Computed values

- magnesium mercury telluride (Mg3Hg2Te5) (R3m), at 1 GPa: PET-MAD-S 1.6 (machine-learned potential) mean atomic volume 33.6 Å3/atom
- MgZn3S2Se2 (R3m), -0.5% uniaxial strain along [0001]: LDA E_strain 0.170 meV per atom, σ (uniaxial, tension positive) -0.512 GPa